DFT results

Compound	Space group	Method	Cell volume per atom [Å3/atom]
YScO₄H₂	R-3m	DFT (r2SCAN)	11.1